Simulation summary

compound & space group & system & functional & calculated E$_{g}$ (direct) [eV] & energy relative to the unstrained structure [meV/atom] & σ (uniaxial, tension positive) [GPa] \\
\hline
Ga$_{3}$Al$_{2}$AsSb$_{4}$ & Imm2 & +0.75% uniaxial strain along [010] & hybrid DFT (HSE06) & 0.948 & 0.448 & 0.684 \\